Calculated properties

Q: What does ωB97M-V//ωB97X-D3(BJ) give for the protolytic cleavage of a ligand from TiCl4 by HN(CH3)2 yielding Ti(N(CH3)2)Cl3 and HCl in the gas phase (remark: this method missed its lab check on transition metals' reaction enthalpies)?
A: The reaction enthalpy at 298 K is 24.0 kJ/mol, the Gibbs energy of reaction at 100 °C and 1 bar is 25.5 kJ/mol, the Gibbs energy of reaction at 200 °C and 1 bar is 26.2 kJ/mol, the Gibbs energy of reaction at 300 °C and 1 bar is 26.8 kJ/mol and the Gibbs energy of reaction at 400 °C and 1 bar is 27.3 kJ/mol.